| Formula | Symmetry | Method | Bulk modulus B [GPa] | experiment |
|---|---|---|---|---|
| ordered WSe1.5Te0.5 | P21/m | PET-MAD-S 1.6+D3(BJ) (machine-learned potential) | 42 | - |
| GaLiGe | F-43m | PET-OMat-S (machine-learned potential) | 48 | - |
| ScNaSTe | R3m | GGA-PBEsol | 45 | - |
| cubic BAs | F-43m | PET-OMat-S (machine-learned potential) | 128 | bulk modulus = 148 GPa (cubic) |
| MoW3Ta | Fmm2 | EAM (force field) | 276 | - |
| Al3Ga4As6Sb | I-4m2 | PET-OMat-S (machine-learned potential) | 59 | - |
| CoRuSi2 | P21 | PET-OMat-S (machine-learned potential) | 204 | - |
| InAlZnSe4 | I-4 | GGA-PBE | 34 | - |
| ordered Mg0.5Zn0.5Se | P3m1 | PET-MAD-S 1.6 (machine-learned potential) | 53 | - |
| Sc2PBr3 | P4/mmm | PET-MAD-S 1.6 (machine-learned potential) | 61 | - |
| monoclinic GaInO3 | C2/m | GGA-PBE | 131 | - |
| ordered Cd0.5Zn0.125Hg0.375Se | Cm | PET-MAD-S 1.6 (machine-learned potential) | 49 | - |
| Al2PtCoMo12 | Fm-3 | MACE-MPA-0 (machine-learned potential) | 250 | - |
| Al2GaIn3P6 | P1 | PET-OMAD-S (machine-learned potential) | 73 | - |
| zinc-blende GaAs | F-43m | GGA-PBEsol | 70 | bulk modulus = 75.5 GPa (300 K, adiabatic) |
| Mg6SiGe2 | Immm | PBE+D3(BJ) | 61 | - |